DFT results

Si: the Si(001) surface with 1 B and 3 Ge added, and 1 Si removed, structure ffa053 / PBEsol / net change in energy since the start: -0.15 eV
SiO2: α-quartz with 3 O added, in charge state −2, structure c2348a / PBEsol / net change in energy since the start: 0.35 eV